At the r²SCAN level, Na₂CdSiO₄ [I4̄, #82] shows a NN Si–O separation of 1.64 Å, a NN Cd–O separation of 2.17 Å and a NN Na–O separation of 2.25 Å. According to r²SCAN, VB₃ [R3̄m, #166] has a minimum B–B interatomic distance of 1.69 Å and a NN V–B separation of 2.14 Å. At the r2SCAN+rVV10 level, Tl₃MnPu₂Se₆ [C2/m, #12] shows a NN Mn–Se separation of 2.74 Å, a NN Pu–Se separation of 2.86 Å and a NN Tl–Se separation of 3.26 Å. At the r²SCAN level, CaYZnAl [P4mm] shows a NN Y–Zn separation of 3.06 Å, a NN Y–Al separation of 3.13 Å and a NN Ca–Zn separation of 3.17 Å. At the r2SCAN+rVV10 level, Sr4EuCl10 [I4/mmm] shows a NN Eu–Cl separation of 3.00 Å and a NN Sr–Cl separation of 3.01 Å. According to r2SCAN+rVV10, RbBeTiSe₃ [P2₁/m, #11] has a NN Be–Se separation of 2.20 Å, a NN Ti–Se separation of 2.52 Å and a NN Rb–Se separation of 3.38 Å. According to r2SCAN+rVV10, Tl₃PmBi₂S₆ [C2/m, #12] has a NN Pm–S separation of 2.82 Å, a NN Bi–S separation of 2.83 Å and a NN Tl–S separation of 3.19 Å. At the r2SCAN+U level, CaY2VO6 [P1] shows a NN V–O separation of 1.84 Å, a NN Y–O separation of 2.18 Å and a NN Ca–O separation of 2.22 Å. At the r²SCAN level, Ti3Pt7 [C2/m] shows a NN Ti–Pt separation of 2.67 Å and a minimum Pt–Pt interatomic distance of 2.74 Å. At the r2SCAN+rVV10 level, Tl2PuSnTe4 [P2/m] shows a NN Pu–Te separation of 3.10 Å, a NN Sn–Te separation of 3.12 Å and a NN Tl–Te separation of 3.38 Å. At the r2SCAN+rVV10 level, FrEuZnTe₃ [Cmcm, #63] shows a NN Zn–Te separation of 2.64 Å, a NN Eu–Te separation of 3.13 Å and a NN Fr–Te separation of 3.86 Å. At the r²SCAN level, Sc12ZrAl3 [P4/mmm] shows a minimum Sc–Sc interatomic distance of 3.09 Å, a NN Sc–Al separation of 3.12 Å and a NN Sc–Zr separation of 3.17 Å. At the r²SCAN level, FrNaF₂ [P4/nmm, #129] shows a NN Na–F separation of 2.22 Å and a NN Fr–F separation of 3.03 Å. At the r²SCAN level, Ta2NbP [Cmcm] shows a NN Ta–P separation of 2.51 Å and a NN Nb–P separation of 2.65 Å. At the r²SCAN level, BiCu₃Se₄ [Pmn2₁, #31] shows a NN Cu–Se separation of 2.37 Å and a NN Bi–Se separation of 2.76 Å. At the r²SCAN level, Y₄CNS₂ [P3̄m1, #164] shows a NN Y–N separation of 2.48 Å, a NN Y–C separation of 2.50 Å and a NN Y–S separation of 2.78 Å. At the r²SCAN level, La₈AuIn₂ [C2/m, #12] shows a NN La–Au separation of 3.11 Å, a minimum La–La interatomic distance of 3.23 Å and a NN La–In separation of 3.36 Å. At the r2SCAN+rVV10 level, K₃Tm₂YSe₆ [C2/m, #12] shows a NN Tm–Se separation of 2.84 Å, a NN Y–Se separation of 2.87 Å and a NN K–Se separation of 3.24 Å. At the r²SCAN level, Cu₃O₄ [P2₁/c, #14] shows a NN Cu–O separation of 1.85 Å. At the r2SCAN+U level, Li₇NpO₆ [R3, #146] shows a NN Li–O separation of 1.86 Å and a NN Np–O separation of 2.13 Å. According to r²SCAN, LaZnAl₁₁O₁₉ [P6₃mc, #186] has a NN Al–O separation of 1.77 Å, a NN Zn–O separation of 1.92 Å and a NN La–O separation of 2.65 Å. At the r²SCAN level, ScIrPdSn [F4̄3m, #216] shows a NN Ir–Sn separation of 2.81 Å, a NN Sc–Ir separation of 2.81 Å and a NN Sc–Pd separation of 2.81 Å. According to r²SCAN, TiRh₅Ga₄ [P4/mmm, #123] has a NN Rh–Ga separation of 2.58 Å and a NN Ti–Rh separation of 2.71 Å. According to r2SCAN+rVV10, AgCdInS₃ [Cm, #8] has a NN In–S separation of 2.42 Å, a NN Cd–S separation of 2.49 Å and a NN Ag–S separation of 2.53 Å.